Methoxo(methyl)bis(methylcyclopentadienyl)hafnium adsorbed on a full inhibitor layer of bis(dimethylamino)dimethylsilane (bound by SiMe2(NMe2)2 + H* → SiC4H12N* + C2H7N; 2.1 per nm²) on amorphous SiO$_{2}$ with 4.1 OH/nm² (cell footprint 1.45 nm², gas pressure set to 10 Pa) was studied in transition-state theory on ωB97M-V//r2SCAN+rVV10 (remark: not checked against measurements; one patch of a glass that a learned potential made; the slab has a lower form; with estimated vibrations), where its common logarithm of the fraction of sites occupied by the intact molecule at equilibrium at 250 °C, disregarding reactions equals -5.6.